Computed values

crystal & symmetry & theory & computed energy band gap [eV] \\
\hline
B1 La3 N4 & Cmc2$_{1}$ & r2SCANh & 1.2 \\
K3 Pb1 Sb3 & Cm & r2SCAN+rVV10 & 0.0 \\
K1 Pt2 Se3 & R$\bar{3}$m & rev-vdW-DF2 & 0.8 \\
Bi4Se3S3 & P21/m & HSE06 & 1.7 \\